Computed values

formation of Cu(C₂H₅)(acac) and Al(C₂H₅)₂(acac) from Cu(acac)2 and Al(C₂H₅)₃ by gas-phase ligand exchange, acac: acetylacetonate by transition-state theory with Eckart tunneling on PBE0-D3(BJ)//ωB97X-D3(BJ) (remark: not checked against measurements; a far lower saddle may exist; overstated, as the saddle lies below the reactants) → log10 of the rate constant in cm³ molecule⁻¹ s⁻¹ (100 °C, high-pressure limit) -15.6, log10 of the rate constant in cm³ molecule⁻¹ s⁻¹ (200 °C, high-pressure limit) -15.9, log10 of the rate constant in cm³ molecule⁻¹ s⁻¹ (300 °C, high-pressure limit) -16.0, log10 of the rate constant in cm³ molecule⁻¹ s⁻¹ (400 °C, high-pressure limit) -16.0
Nb(CH₃)₃F₂ + Al(CH₃)₃ → Nb(CH₃)₄F + Al(CH₃)₂F (gas-phase ligand exchange) by transition-state theory with Eckart tunneling on r2SCAN-D4//ωB97X-D3(BJ) (remark: not checked against measurements) → log10 of the rate constant in cm³ molecule⁻¹ s⁻¹ (100 °C, high-pressure limit) -19.3, log10 of the rate constant in cm³ molecule⁻¹ s⁻¹ (200 °C, high-pressure limit) -18.4, log10 of the rate constant in cm³ molecule⁻¹ s⁻¹ (300 °C, high-pressure limit) -17.7, log10 of the rate constant in cm³ molecule⁻¹ s⁻¹ (400 °C, high-pressure limit) -17.2
the gas-phase ligand exchange MoF6 + In(CH3)3 → Mo(CH3)F5 + In(CH3)2F by transition-state theory with Eckart tunneling on PW6B95-D3(BJ)//ωB97X-D3(BJ) (ωB97X-V for some structures) (remark: not checked against measurements; the pair may be trapped as a complex) → log10 of the rate constant in cm³ molecule⁻¹ s⁻¹ (100 °C, high-pressure limit) -18.8, log10 of the rate constant in cm³ molecule⁻¹ s⁻¹ (200 °C, high-pressure limit) -18.1, log10 of the rate constant in cm³ molecule⁻¹ s⁻¹ (300 °C, high-pressure limit) -17.6, log10 of the rate constant in cm³ molecule⁻¹ s⁻¹ (400 °C, high-pressure limit) -17.2
homogeneous gas-phase protolytic reaction between MoO₂Br₂ and CH₃SH producing MoO₂(CH₃S)Br and HBr by transition-state theory with Eckart tunneling on PBE0-D3(BJ)//ωB97X-D3(BJ) (remark: the same calculation in ωB97M-V missed its lab check on rates) → log10 of the rate constant in cm³ molecule⁻¹ s⁻¹ (100 °C, high-pressure limit) -21.2, log10 of the rate constant in cm³ molecule⁻¹ s⁻¹ (200 °C, high-pressure limit) -19.8, log10 of the rate constant in cm³ molecule⁻¹ s⁻¹ (300 °C, high-pressure limit) -18.8, log10 of the rate constant in cm³ molecule⁻¹ s⁻¹ (400 °C, high-pressure limit) -18.1
the gas-phase protolysis BBr2Cl + HCl → BBrCl2 + HBr by transition-state theory with Eckart tunneling on CCSD(T)//ωB97X-D3(BJ) (remark: the same calculation in ωB97M-V missed its lab check on rates; its basis overbinds saddles with such heavy atoms, so the barrier is probably too low) → log10 of the rate constant in cm³ molecule⁻¹ s⁻¹ (100 °C, high-pressure limit) -25.8, log10 of the rate constant in cm³ molecule⁻¹ s⁻¹ (200 °C, high-pressure limit) -23.1, log10 of the rate constant in cm³ molecule⁻¹ s⁻¹ (300 °C, high-pressure limit) -21.3, log10 of the rate constant in cm³ molecule⁻¹ s⁻¹ (400 °C, high-pressure limit) -20.0
gas-phase reaction Ir(acac)(CO)₂ + TiCl₄ → IrCl(CO)₂ + Ti(acac)Cl₃, acac: acetylacetonate by transition-state theory with Eckart tunneling on PBE0-D3(BJ)//ωB97X-D3(BJ) (remark: not checked against measurements) → log10 of the rate constant in cm³ molecule⁻¹ s⁻¹ (100 °C, high-pressure limit) -18.7, log10 of the rate constant in cm³ molecule⁻¹ s⁻¹ (200 °C, high-pressure limit) -18.0, log10 of the rate constant in cm³ molecule⁻¹ s⁻¹ (300 °C, high-pressure limit) -17.5, log10 of the rate constant in cm³ molecule⁻¹ s⁻¹ (400 °C, high-pressure limit) -17.2
gas-phase abstraction Ru(PhEt)(chd) + F → Ru(cyclo[CH2CHCHCHCHCH])(PhEt) + HF, PhEt: ethylbenzene, chd: 1,3-cyclohexadiene by transition-state theory with Eckart tunneling on r2SCAN-D4//ωB97X-D3(BJ) (remark: not checked against measurements; in ωB97M-V at 300 °C it's limited by collisions, so only an upper bound; overstated, as the saddle lies below the reactants) → log10 of the rate constant in cm³ molecule⁻¹ s⁻¹ (100 °C, high-pressure limit) -9.3, log10 of the rate constant in cm³ molecule⁻¹ s⁻¹ (200 °C, high-pressure limit) -9.2, log10 of the rate constant in cm³ molecule⁻¹ s⁻¹ (300 °C, high-pressure limit) -9.2, log10 of the rate constant in cm³ molecule⁻¹ s⁻¹ (400 °C, high-pressure limit) -9.2
protolysis of Ta(C5H5)(CO)4 with HCl in the gas phase, yielding TaCl(CO)₄ + CpH by transition-state theory with Eckart tunneling on r2SCAN-D4//ωB97X-D3(BJ) (remark: the same calculation in ωB97M-V missed its lab check on rates) → log10 of the rate constant in cm³ molecule⁻¹ s⁻¹ (100 °C, high-pressure limit) -33.3, log10 of the rate constant in cm³ molecule⁻¹ s⁻¹ (200 °C, high-pressure limit) -29.1, log10 of the rate constant in cm³ molecule⁻¹ s⁻¹ (300 °C, high-pressure limit) -26.4, log10 of the rate constant in cm³ molecule⁻¹ s⁻¹ (400 °C, high-pressure limit) -24.4
gas-phase reaction MoOF4 + Si(OCH3)(OSiH3)3 → Mo(OSi(OSiH3)3)(CH3O)F4, second reactant: a molecular model of a methoxy group; surface modeled: silica by transition-state theory with Eckart tunneling on PBE0-D3(BJ)//ωB97X-D3(BJ) (ωB97X-V for some structures) (remark: not checked against measurements) → log10 of the rate constant in cm³ molecule⁻¹ s⁻¹ (100 °C, high-pressure limit) -24.6, log10 of the rate constant in cm³ molecule⁻¹ s⁻¹ (200 °C, high-pressure limit) -23.0, log10 of the rate constant in cm³ molecule⁻¹ s⁻¹ (300 °C, high-pressure limit) -21.9, log10 of the rate constant in cm³ molecule⁻¹ s⁻¹ (400 °C, high-pressure limit) -21.1
the gas-phase abstraction Ir(EtCp)(CO)2 + O → Ir(cyclo[C(CHCH3)CHCHCHCH])(CO)2 + OH by transition-state theory with Eckart tunneling on r2SCAN-D4//ωB97X-D3(BJ) (remark: not checked against measurements; overstated, as the saddle lies below the reactants) → log10 of the rate constant in cm³ molecule⁻¹ s⁻¹ (100 °C, high-pressure limit) -9.2, log10 of the rate constant in cm³ molecule⁻¹ s⁻¹ (200 °C, high-pressure limit) -9.2, log10 of the rate constant in cm³ molecule⁻¹ s⁻¹ (300 °C, high-pressure limit) -9.2, log10 of the rate constant in cm³ molecule⁻¹ s⁻¹ (400 °C, high-pressure limit) -9.1
gas-phase protolysis TaH3Cp2 + PH3 → TaH2(PH2)Cp2 + H2 by transition-state theory with Eckart tunneling on ωB97M-V//ωB97X-D3(BJ) (remark: this method missed its lab check on rates) → log10 of the rate constant in cm³ molecule⁻¹ s⁻¹ (100 °C, high-pressure limit) -38.2, log10 of the rate constant in cm³ molecule⁻¹ s⁻¹ (200 °C, high-pressure limit) -32.8, log10 of the rate constant in cm³ molecule⁻¹ s⁻¹ (300 °C, high-pressure limit) -29.3, log10 of the rate constant in cm³ molecule⁻¹ s⁻¹ (400 °C, high-pressure limit) -26.8
homogeneous gas-phase protolytic reaction between MoCl₃F₂ and HF producing MoCl₂F₃ and HCl by transition-state theory with Eckart tunneling on PW6B95-D3(BJ)//ωB97X-D3(BJ) (remark: the same calculation in ωB97M-V missed its lab check on rates; overstated, as the saddle lies below the reactants) → log10 of the rate constant in cm³ molecule⁻¹ s⁻¹ (100 °C, high-pressure limit) -13.6, log10 of the rate constant in cm³ molecule⁻¹ s⁻¹ (200 °C, high-pressure limit) -13.5, log10 of the rate constant in cm³ molecule⁻¹ s⁻¹ (300 °C, high-pressure limit) -13.4, log10 of the rate constant in cm³ molecule⁻¹ s⁻¹ (400 °C, high-pressure limit) -13.4
gas-phase oxidative addition Ir(EtCp)(CO) + CH4 → IrH(EtCp)(CH3)(CO) by transition-state theory with Eckart tunneling on PW6B95-D3(BJ)//ωB97X-D3(BJ) (remark: the same calculation in ωB97M-V missed its lab check on rates; needs a change of spin, so may be far slower; may be far slower at low pressure; a path in another spin may be far faster; strong spin-orbit coupling is left out) → log10 of the rate constant in cm³ molecule⁻¹ s⁻¹ (100 °C, triplet path, high-pressure limit) -33.2, log10 of the rate constant in cm³ molecule⁻¹ s⁻¹ (200 °C, triplet path, high-pressure limit) -28.9, log10 of the rate constant in cm³ molecule⁻¹ s⁻¹ (300 °C, triplet path, high-pressure limit) -25.9, log10 of the rate constant in cm³ molecule⁻¹ s⁻¹ (400 °C, triplet path, high-pressure limit) -23.8
ligand exchange Ni(acac)2 + SiCl₄ → Ni(acac)Cl + SiCl₃OC(CH₃)(CHC(CH₃)(O)) in the gas phase, acac: acetylacetonate by transition-state theory with Eckart tunneling on PBE0-D3(BJ)//ωB97X-D3(BJ) (remark: not checked against measurements; a ground state's spin is unsure; overstated, as the saddle lies below the reactants) → log10 of the rate constant in cm³ molecule⁻¹ s⁻¹ (100 °C, high-pressure limit) -17.4, log10 of the rate constant in cm³ molecule⁻¹ s⁻¹ (200 °C, high-pressure limit) -17.1, log10 of the rate constant in cm³ molecule⁻¹ s⁻¹ (300 °C, high-pressure limit) -16.9, log10 of the rate constant in cm³ molecule⁻¹ s⁻¹ (400 °C, high-pressure limit) -16.7
the gas-phase protolysis SiH2I2 + CH3SH → SiHI2SCH3 + H2 by transition-state theory with Eckart tunneling on PBE0-D3(BJ)//ωB97X-D3(BJ) (remark: the same calculation in ωB97M-V missed its lab check on rates) → log10 of the rate constant in cm³ molecule⁻¹ s⁻¹ (100 °C, high-pressure limit) -34.2, log10 of the rate constant in cm³ molecule⁻¹ s⁻¹ (200 °C, high-pressure limit) -30.2, log10 of the rate constant in cm³ molecule⁻¹ s⁻¹ (300 °C, high-pressure limit) -27.5, log10 of the rate constant in cm³ molecule⁻¹ s⁻¹ (400 °C, high-pressure limit) -25.5
homogeneous gas-phase protolytic reaction between SiH₂ClF and HF producing SiH₂F₂ and HCl by transition-state theory with Eckart tunneling on r2SCAN-D4//ωB97X-D3(BJ) (remark: the same calculation in ωB97M-V missed its lab check on rates) → log10 of the rate constant in cm³ molecule⁻¹ s⁻¹ (100 °C, high-pressure limit) -24.6, log10 of the rate constant in cm³ molecule⁻¹ s⁻¹ (200 °C, high-pressure limit) -22.1, log10 of the rate constant in cm³ molecule⁻¹ s⁻¹ (300 °C, high-pressure limit) -20.5, log10 of the rate constant in cm³ molecule⁻¹ s⁻¹ (400 °C, high-pressure limit) -19.3
the gas-phase ligand exchange SiBr4 + In(CH3)3 → SiBr3CH3 + In(CH3)2Br by transition-state theory with Eckart tunneling on ωB97M-V//ωB97X-D3(BJ) (remark: not checked against measurements) → log10 of the rate constant in cm³ molecule⁻¹ s⁻¹ (100 °C, high-pressure limit) -29.3, log10 of the rate constant in cm³ molecule⁻¹ s⁻¹ (200 °C, high-pressure limit) -26.4, log10 of the rate constant in cm³ molecule⁻¹ s⁻¹ (300 °C, high-pressure limit) -24.5, log10 of the rate constant in cm³ molecule⁻¹ s⁻¹ (400 °C, high-pressure limit) -23.1
gas-phase abstraction Si(CH3)3(N(CH3)2) + Cl → Si(CH2)(CH3)2(N(CH3)2) + HCl by transition-state theory with Eckart tunneling on PW6B95-D3(BJ)//ωB97X-D3(BJ) (remark: overstated, as the saddle lies below the reactants) → log10 of the rate constant in cm³ molecule⁻¹ s⁻¹ (100 °C, high-pressure limit) -9.4, log10 of the rate constant in cm³ molecule⁻¹ s⁻¹ (200 °C, high-pressure limit) -9.5, log10 of the rate constant in cm³ molecule⁻¹ s⁻¹ (300 °C, high-pressure limit) -9.7, log10 of the rate constant in cm³ molecule⁻¹ s⁻¹ (400 °C, high-pressure limit) -9.9
homogeneous gas-phase protolytic reaction between RuO(OH)₂F₂ and H₂O producing RuO(OH)₃F and HF by transition-state theory with Eckart tunneling on r2SCAN-D4//ωB97X-D3(BJ) (remark: the same calculation in ωB97M-V missed its lab check on rates) → log10 of the rate constant in cm³ molecule⁻¹ s⁻¹ (100 °C, high-pressure limit) -14.8, log10 of the rate constant in cm³ molecule⁻¹ s⁻¹ (200 °C, high-pressure limit) -14.6, log10 of the rate constant in cm³ molecule⁻¹ s⁻¹ (300 °C, high-pressure limit) -14.5, log10 of the rate constant in cm³ molecule⁻¹ s⁻¹ (400 °C, high-pressure limit) -14.3
gas-phase reaction Hf(CH3)2Cp2 + SiCl(OSiH3)3 → Hf(CH3)Cp2Cl + Si(CH3)(OSiH3)3, second reactant: a molecular model of a chloride; surface modeled: silica by transition-state theory with Eckart tunneling on r2SCAN-D4//ωB97X-D3(BJ) (remark: not checked against measurements; part of the path wasn't followed, so the barrier may be higher) → log10 of the rate constant in cm³ molecule⁻¹ s⁻¹ (100 °C, high-pressure limit) -33.8, log10 of the rate constant in cm³ molecule⁻¹ s⁻¹ (200 °C, high-pressure limit) -30.5, log10 of the rate constant in cm³ molecule⁻¹ s⁻¹ (300 °C, high-pressure limit) -28.2, log10 of the rate constant in cm³ molecule⁻¹ s⁻¹ (400 °C, high-pressure limit) -26.6
gas-phase abstraction Ir(acac)(cod) + CH3 → Ir(CH3C(O)CHC(CH2)O)(cod) + CH4, acac: acetylacetonate, cod: 1,5-cyclooctadiene by transition-state theory with Eckart tunneling on ωB97M-V//ωB97X-D3(BJ) (remark: not checked against measurements) → log10 of the rate constant in cm³ molecule⁻¹ s⁻¹ (100 °C, high-pressure limit) -17.8, log10 of the rate constant in cm³ molecule⁻¹ s⁻¹ (200 °C, high-pressure limit) -16.9, log10 of the rate constant in cm³ molecule⁻¹ s⁻¹ (300 °C, high-pressure limit) -16.2, log10 of the rate constant in cm³ molecule⁻¹ s⁻¹ (400 °C, high-pressure limit) -15.7
homogeneous gas-phase protolytic reaction between GeH₃F and HF producing GeH₂F₂ and H₂ by transition-state theory with Eckart tunneling on PW6B95-D3(BJ)//ωB97X-D3(BJ) (remark: the same calculation in ωB97M-V missed its lab check on rates) → log10 of the rate constant in cm³ molecule⁻¹ s⁻¹ (100 °C, high-pressure limit) -29.9, log10 of the rate constant in cm³ molecule⁻¹ s⁻¹ (200 °C, high-pressure limit) -26.3, log10 of the rate constant in cm³ molecule⁻¹ s⁻¹ (300 °C, high-pressure limit) -23.8, log10 of the rate constant in cm³ molecule⁻¹ s⁻¹ (400 °C, high-pressure limit) -22.1
homogeneous gas-phase protolytic reaction between HfF₄ and HBr producing HfBrF₃ and HF by transition-state theory with Eckart tunneling on CCSD(T)//ωB97X-D3(BJ) (remark: the same calculation in ωB97M-V missed its lab check on rates; its basis overbinds saddles with such heavy atoms, so the barrier is probably too low) → log10 of the rate constant in cm³ molecule⁻¹ s⁻¹ (100 °C, high-pressure limit) -14.9, log10 of the rate constant in cm³ molecule⁻¹ s⁻¹ (200 °C, high-pressure limit) -14.4, log10 of the rate constant in cm³ molecule⁻¹ s⁻¹ (300 °C, high-pressure limit) -14.1, log10 of the rate constant in cm³ molecule⁻¹ s⁻¹ (400 °C, high-pressure limit) -13.9
homogeneous gas-phase protolytic reaction between Sn(CH₃)₂F₂ and HF producing Sn(CH₃)F₃ and CH₄ by transition-state theory with Eckart tunneling on PBE0-D3(BJ)//ωB97X-D3(BJ) (remark: the same calculation in ωB97M-V missed its lab check on rates) → log10 of the rate constant in cm³ molecule⁻¹ s⁻¹ (100 °C, high-pressure limit) -25.8, log10 of the rate constant in cm³ molecule⁻¹ s⁻¹ (200 °C, high-pressure limit) -23.1, log10 of the rate constant in cm³ molecule⁻¹ s⁻¹ (300 °C, high-pressure limit) -21.4, log10 of the rate constant in cm³ molecule⁻¹ s⁻¹ (400 °C, high-pressure limit) -20.1